{"compound": "rhodium tin boride Rh4SnB2", "space_group": "I4/mcm", "system": "element: Sn", "method": "PET-MAD, harmonic, on a structure that the potential relaxed and DFT didn't", "rms displacement of Sn along one axis at 298 K from a machine-learned potential [Å]": 0.071}